Simulation summary

We ran HSE06+D3 on SSe in P1, no. 1 (+3% biaxial strain in the (010) plane, other dimensions held) (remark: without LO-TO splitting) and found that its highest-frequency Γ mode without LO–TO splitting is 463 cm⁻¹.